First-principles data

With PET-OMat-S (machine-learned potential), we obtain for B2 Co1 Fe1 (space group P21/m) (remark: without LO-TO splitting) a highest Γ-point phonon frequency of 728 cm⁻¹.
With PBE, we obtain for CrNbCN (space group P4/mmm) (remark: not the ground state) a D_calc of 6.937 g cm⁻³, an average distance from each atom to its closest neighbor of 2.130 Å, a unit-cell parameter a of 3.099 Å, a cell length c of 4.261 Å and an average distance from the Cr site to its 6 nearest neighbors of 2.171 Å.
Calculations on N1 Nb1 (space group Fm-3m) with optB88-vdW yield an enthalpy of formation of -1.2 eV atom⁻¹. In the lab, N1 Nb1 (phase not stated) shows a formation enthalpy of -59 kcal/mol (298 K).
Calculations on Ba1 O2 S1 Ti1 (space group Pmm2) ((010) plane strained biaxially by -1.6%) with MACE-MPA-0+D3(BJ) (machine-learned potential) (remark: without LO-TO splitting) yield a highest Γ-point phonon frequency of 701 cm⁻¹.